Calculated properties

formula  symmetry  case  functional  remark  result
VW2B2  P4/mbm  C substituting for B, 1 in 12  r2SCAN  -  D(E) averaged from about 0.4 eV below to about 0.4 eV above E_F 0.433 states/eV per atom
MgY2Te4  C2/m  (110) surface, 12.2 Å film  r²SCAN+D3(BJ)+SOC  doubtful: it includes the strain energy of another functional's geometry  surface energy 0.7 J/m^2
Ga₅Al₃N₅P₃  #156  Ga-site Si (site 4 of 5), sublattice concentration 1/15  LDA  -  D(E) averaged from about 0.4 eV below to about 0.4 eV above E_F 0.110 states/eV per atom
KGaH  C2/m  -  HSE06  -  calculated energy gap 0.0 eV
pyrite-type GeN₂  #205  -  CAM-B3LYP  -  calculated largest gap near E_F 6.935 eV; calculated energy of the lowest unoccupied state relative to the highest occupied state 6.935 eV
Hf2Ir  I4/mmm  (100) surface, 8.1 Å film  LDA  -  E_vac − E_F 3.4 eV
antiperovskite Ba₃SnO  -  -  r2SCAN  -  shear modulus (VRH average) 27.90 GPa; Hill-averaged Young's modulus 68.10 GPa; second-order elastic constant C11 75.93 GPa; second-order elastic constant C12 22.94 GPa; second-order elastic constant C44 28.88 GPa; VRH Poisson's ratio 0.221
Ag₄Cu₅(0 0 1)  #2  thickness t = 17.5 Å  HSE06  -  D(E) averaged from about 0.2 eV below to about 0.2 eV above E_F 0.239 states/eV per atom
Ti₆C₃O₂  #12  -  MACE-MPA-0 (machine-learned potential)  -  B_0 209 GPa
TaW₆Al  #123  Al-site Si, sublattice concentration 1/4  PBEsol  -  D(E) averaged from about 0.4 eV below to about 0.4 eV above E_F 0.679 states/eV per atom
La₂FeAlO₆  #148  neutral Al on the Fe site, vs. pure elements, 40 atoms/cell  HSE06  not the ground state; doubtful: it includes the strain energy of another functional's geometry  energy of formation -3.5 eV
RhAu₃Cu₄(1 0 0)  #12  thickness t = 10.0 Å  r2SCAN  -  D(E) averaged from about 0.2 eV below to about 0.2 eV above E_F 0.375 states/eV per atom
SnSSe  #10  nanosheet, 1L  r²SCAN+D3(BJ)  -  E_vac − E_CBM 5.2 eV
Cd₃Zn₃S₄Se₂  #1  neutral Cd vacancy (next to 2 S and 2 Se), vs. pure elements, 36 atoms/cell  HSE06  doubtful: it includes the strain energy of another functional's geometry  energy of formation 4.3 eV
Na₂TlFeO₄  #10  Tl-site Sn, sublattice concentration 1/4  PBEsol  doubtful  cell spin magnetic moment 0.000 Bohr magnetons; largest on-site spin moment 3.738 Bohr magnetons
Y₃Co(1 0 0)  #62  thickness t = 6.9 Å  PBEsol  -  surface energy 1.2 J/m^2